Formula & Space group & System & Method & Remark & Result \\
\hline
In dangling bond (back-bonded to two As and one O) near the HfO$_2$/In-terminated InAs(001) interface & - & 0.3 Å into the InAs from interface 1, the upper cation-terminated (001) face of InAs against HfO2, total charge 0, reaction: In• + HF → In-F + H & HISS & one path at one site in one model; the start was held apart, and is no minimum; the released atom ends up bonded, not free; the path dips below its start; not checked against measurements & E$_a$ (forward) 0.46 eV; energy of reaction (final minus initial state) -0.49 eV \\
diamond cubic Si & Fd-3m & Sb on Si's site next to interstitial C, charge 0, spin 1/2, about Cs symmetry, nucleus: Si with 1 C at 1.80 Å and 3 Si at 2.33 to 2.41 Å, 3.08 Å from the atom with the most spin & DD-PBE0 on HSE06 geometries & - & integrated spin magnetization in the atom's Voronoi volume 0.015 electrons \\
beta-carborundum & - & $\mathrm{B_{C}}$ defect & r²SCAN & - & QTAIM charge of the B atom with the defect in the -1 charge state -2.93 e \\
dissociation of adsorbed AlH(CH$_3$)F into adsorbed Al(CH$_3$)F and an adsorbed H atom on Al-terminated γ-TiAl(110) & - & - & RPBE//rev-vdW-DF2 & - & activation barrier relative to the adsorbed reactant 0.02 eV; apparent activation energy relative to the gas-phase reactant -1.23 eV \\
bare W(110) & - & HfI4 adsorbed on a full inhibitor layer of (dimethylamino)trimethylsilane (bound by SiMe3(NMe2) → SiC5H14N* + ½ H2; 2.0 per nm²), less one molecule per cell,, 1.48 nm² cell & r2SCAN+rVV10 & - & shortest iodine–tungsten distance, from the molecule to the surface 2.84 Å; shortest hafnium–tungsten distance, from the molecule to the surface 2.73 Å; z(Hf, precursor) − z(top heavy atom, undisturbed layer) -2.6 Å; net Bader charge on the adsorbed molecule -0.72 e \\
gas-phase dissociation HfEtCl⁻ → HfEt + Cl⁻ & - & - & ωB97M-V//ωB97X-D3(BJ) & not checked against measurements & dissociation energy D_0 2.41 eV \\
wurtzite AlN with Si on 4.17% of the cation sites and C on 4.17% of the anion sites & - & stress-free, one quasi-random Al46Si2C2N46 cell & HSE & not checked against measurements & unit-cell parameter a 3.105 Å; unit-cell edge c 4.969 Å \\
an O vacancy near the interface of amorphous HfO2 on amorphous InGa3Zn2O8 & - & 3.0 Å into the amorphous HfO2 from interface 2, at a site bonded to 3 Hf & HSE & one site in one model; this method missed its lab check & isotropic part of the 177Hf hyperfine tensor at the atom with the largest spin, charge state +1 247.7 MHz \\